Crystal & Space group & Case & Functional & Electron affinity [eV] \\
\hline
MgHg2S3 & Imm2 & (010) surface, 6.1 Å film & r2SCAN meta-GGA & 4.32 \\